Computed values

W(110) (clean surface), reaction Mo(MeCp)(CO)2(NO) → O* + C8H7MoNO2* (Mo(MeCp)(CO)2(NO) = dicarbonyl(methylcyclopentadienyl)(nitrosyl)molybdenum) at a full inhibitor layer of aniline (bound by aniline → C6H6N* + ½ H2; 2.0 per nm²), 1.48 nm² cell, gas at 10 Pa by transition-state theory on rev-vdW-DF2//r2SCAN+rVV10 (remark: not checked against measurements; an upper limit; with estimated vibrations) -> log10 of the fraction of impinging molecules that react at 250 °C 0.0
bare Mo(110), reaction MoCl5 → MoCl4* + Cl* at a full inhibitor layer of ethanol (bound by EtOH → C2H5O* + ½ H2; 5.9 per nm²), 1.54 nm² cell, gas at 10 Pa by transition-state theory on optB88-vdW//r2SCAN+rVV10 (remark: not checked against measurements; an upper limit; the inhibitors move aside, over an unknown barrier; with estimated vibrations) -> log10 of the fraction of impinging molecules that react at 400 °C 0.0
pristine TiN(100), reaction PhPO3H2 → C6H6O3P* + H* (by O-H scission, with the H going to the surface's N; PhPO3H2 = phenylphosphonic acid), 1.16 nm² cell, gas at 10 Pa by transition-state theory on r2SCAN+rVV10 (remark: this method missed its lab check on sticking probabilities; an upper limit; no saddle was found) -> log10 of the fraction of impinging molecules that react at 250 °C 0.0
Ru(0001) (clean surface), reaction SiH3(nBu) → SiH2(nBu)* + H* (SiH3(nBu) = butylsilane), 1.01 nm² cell, gas at 10 Pa by transition-state theory on optB88-vdW//r2SCAN+rVV10 (remark: r2SCAN+rVV10 missed its lab check on sticking probabilities; an upper limit; no saddle was found) -> log10 of the fraction of impinging molecules that react at 250 °C 0.0